DFT results

amorphous HfO2 with 6.7 F per nm², surface Hf atom (bonded to 6 O, and to Cl of the adsorbate; 3.9 Å below the adsorbate-free surface's top heavy atom) beside intact adsorbed TiCl4, coverage 0.84 per nm² | r2SCAN+rVV10 (remark: one small patch, and a learned potential made the glass; the surface is metastable, as it has a lower form; a bond of the surface opens) | shortest Hf-O bond distance: 2.06 Å | longest Hf–O bond length: 2.31 Å | Hf–Cl bond length to the adsorbate: 2.62 Å